Computed values

When Ba2HfO4 in I4/mmm (+1% biaxial strain in the (110) plane) is calculated with PBEsol, the total (electronic + ionic) dielectric constant is 34.

We ran PBEsol on Cr2FeGaN in P4/mmm and found that its volume per atom is 11 Å³ per atom.

When CsLiCdSe2 in P2/m is calculated with PET-MAD-S 1.6 (machine-learned potential), the energy relative to the ordered I-4m2 structure is 9.273 meV atom⁻¹.

We ran PBEsol on ZrRu3Ge2Si2 in Pm and found that its lowest zone-center optical phonon frequency (negative if imaginary) is 78.62 cm^-1.

When C4H9NO4Se in Pc (at 3 GPa) is calculated with r²SCAN+D3(BJ)-ATM, the directional harmonic mean hole mass ⟨1/mh*⟩⁻¹ is 1.542 m0.

We ran r2SCAN on BaGd2S3 in C2/m (constrained to the BaGd2Se3 lattice) and found that its net spin moment is 0.0 μ_B/atom.

We ran PET-OMat-S (machine-learned potential) on PtCo3Ni in R3m and found that its ΔHf is 0.0 eV atom⁻¹.

We ran optPBE-vdW on PtNiCuAl in Pmmm and found that its average DOS within approximately ±0.2 eV of the Fermi level is 0.281 states/eV per atom and its average band velocity magnitude at EF is 4.552 10⁵ m/s.

We ran MACE-MPA-0 (machine-learned potential) on Al7NP6 in R3m and found that its modulus of rigidity (Hill average) is 36.59 GPa, its modulus of elasticity (Hill average) is 97.66 GPa, its C11 is 144.0 GPa, its C12 is 82.18 GPa, its C13 is 60.45 GPa and its C33 is 192.2 GPa.

We ran r²SCAN+D3(BJ) on TaSeS in R-3m and found that its volume per atom is 21 Å³ per atom.

We ran PBEsol on V2CrC6 in P6/mmm (constrained to the V2CrB6 lattice) and found that its mean nearest-neighbour (NN) spacing is 1.753 angstrom and its C-site bond length averaged over the 3 nearest neighbours is 1.695 angstrom.

When V6Cr5In in Immm (constrained to the V6Cr5Al lattice) is calculated with PBEsol, the theoretical bandgap is 0.0 eV.

We ran PBEsol on Mn3Rh in P-4m2 and found that its volume per atom is 12 Å³ per atom.

We ran GW (G₀W₀@HSE06) on ScGa2Al4P7 in Imm2 and found that its theoretical smallest valence-to-conduction band gap at the same k-point is 2.225 eV.

We ran r2SCAN on BaFe4O7 in P63/m (+1.5% [1-100] uniaxial strain) (remark: not the ground state) and found that its net spin moment is 1.7 μ_B/atom.

We ran r2SCAN on FePt2Ni in P2/m (remark: doubtful: it includes the strain energy of another functional's geometry) and found that its ΔHf is -0.2 eV atom⁻¹.

When AlCu5 in P2/m is calculated with PBEsol, the average DOS within approximately ±0.2 eV of the Fermi level is 0.279 states/eV per atom.

We ran r2SCAN on Cs2CuSbCl6 in Fm-3m and found that its compression modulus is 35 GPa.

We ran PBEsol on Pd2Ag3 in R-3m and found that its average DOS within approximately ±0.2 eV of the Fermi level is 0.427 states/eV per atom.

When Co4ZnAl3 in P4/mmm is calculated with HSE06, the ΔHf is -0.3 eV atom⁻¹.

We ran HSE06+BSE on Mg2Ta2O7 in C2/m (-1.5% uniaxial strain along [100], other dimensions held) and found that its median optical excitation energy is 9.092 eV.

We ran PET-OMat-S (machine-learned potential) on Zr2WTi2C5 in R3m (-1% [0001] uniaxial strain) and found that its volume per atom is 11 Å³ per atom.

We ran SevenNet-l3i5 (machine-learned potential) on Y6Al3O2 in I4/mmm (constrained to the Y6In3O2 lattice) and found that its compression modulus is 54 GPa.

We ran BLYP on TiMnIrSn in F-43m and found that its ΔHf is -0.2 eV atom⁻¹.